Computed values

We ran HSE on ScPTe [Pnma] and found that its computed minimum vertical gap between the valence and conduction bands is 0.10 eV, its computed fundamental gap including spin–orbit effects is 0.08 eV and its computed lowest direct energy gap with spin–orbit effects is 0.08 eV.
We ran r²SCAN on Y₃Ni₄Ga₄ [Immm] and found that its interband part of Im ε(ω) at a photon energy of 0.5 eV is 103, its interband part of Im ε(ω) at a photon energy of 0.75 eV is 51, its interband part of Im ε(ω) at a photon energy of 1 eV is 35, its interband part of Im ε(ω) at a photon energy of 1.25 eV is 26, its interband part of Im ε(ω) at a photon energy of 1.5 eV is 17 and its interband part of Im ε(ω) at a photon energy of 2 eV is 13.
When Rb₂VOF₄ [Pna2₁] is calculated with r²SCAN+U, the distance between the nearest vanadium and oxygen atoms is 1.61 angstrom, the distance between the nearest vanadium and fluorine atoms is 1.90 angstrom and the distance between the nearest rubidium and fluorine atoms is 2.80 angstrom.
When TiPt₉Zn₂ [P4/mmm] is calculated with r²SCAN, the formation energy from the elements is -0.59 eV per atom.
We ran r²SCAN+rVV10 on Na3CeNp2Te6 [C2/m] and found that its m_h at 3° to [100] is 3.3 m_e, its b-axis hole effective mass is 9.2 m_e and its valence-band hole effective mass at an angle of 3° to the reciprocal axis c* is 17 m_e.
We ran r²SCAN on the 99Ru Mössbauer effect in TaRuIrGa [I4̄m2] and found that its Ru Mössbauer isomer shift with respect to ruthenium metal is -0.37 mm/s, its electric quadrupole interaction parameter eQV_zz for ruthenium is 0.26 mm/s, its EFG tensor eigenvalue V_zz for Ru is 3.30 ×10²¹ V/m² and its EFG asymmetry (Ru) is 0.00.
When Sr₃N [P6₃/mcm] is calculated with r²SCAN+rVV10, the formation energy from the elements is -0.52 eV per atom.
We ran r²SCAN on CoInTaSe₃ [P2₁/m] and found that its saturation magnetic polarisation J_s is 0.099 T and its spin polarization P at the Fermi energy is -32 %.
We ran r²SCAN+U on YWO₄ [C2] and found that its VB1–VB2 splitting in the spin channel of the VBM is 0.55 eV.
When Ni2Fe3P6TeO24 [R3] is calculated with r²SCAN+U, the m_n* parallel to the (001) plane is 2.1 m_e and the conduction-band effective mass along c is 2.4 m_e.
When Ta₂Nb₃Ru [Cmmm] is calculated with r²SCAN, the mean net atomic charge of Ta from Bader analysis is -0.03 e, the mean net atomic charge of Nb from Bader analysis is 0.45 e and the mean net atomic charge of Ru from Bader analysis is -1.29 e.
We ran r²SCAN on LaPdCd [P6̄2m] and found that its La 5d PDOS per atom integrated over occupied states is 2.3, its band center ε_5d − E_F of occupied La states is -2.06 eV, its La 4f PDOS per atom integrated over occupied states is 0.2, its band center ε_4f − E_F of occupied La states is -1.81 eV, its Pd 4d PDOS per atom integrated over occupied states is 9.4 and its band center ε_4d − E_F of occupied Pd states is -3.17 eV.
When ilmenite CdSnO₃ is calculated with HSE, the computed electronic band gap is 2.79 eV. In experiments on it, the band gap is 3.07 eV (ilmenite).
When IrGe2 [C2/m] is calculated with r²SCAN, the interband part of Im ε(ω) at a photon energy of 0.5 eV is 22, the interband part of Im ε(ω) at a photon energy of 0.75 eV is 13, the interband part of Im ε(ω) at a photon energy of 1 eV is 14, the interband part of Im ε(ω) at a photon energy of 1.25 eV is 15, the interband part of Im ε(ω) at a photon energy of 1.5 eV is 14 and the interband part of Im ε(ω) at a photon energy of 2 eV is 16.
When Rb₅AtCl₄ [C2/m] is calculated with r²SCAN+rVV10, the distance between the nearest rubidium and chlorine atoms is 3.24 angstrom and the distance between the nearest rubidium and astatine atoms is 3.56 angstrom.
When HgN2F2 [C2/m] is calculated with r²SCAN+rVV10, the average atomic basin volume of mercury from Bader analysis is 18.2 Å^3, the average atomic basin volume of nitrogen from Bader analysis is 17.3 Å^3 and the average atomic basin volume of fluorine from Bader analysis is 14.5 Å^3.